Calculated properties

Crystal  Space group  Case  Method  Remark  Substitution energy [eV]
rhombohedral BiAlO3  R3c  Au substituting for Al, 1 in 8  DFT-PBEsol  -  10.01
tetragonal nickel chromite  -  Al_Ni, 1 of 4 replaced  optB88-vdW  doubtful: it includes the strain energy of another functional's geometry  -5.70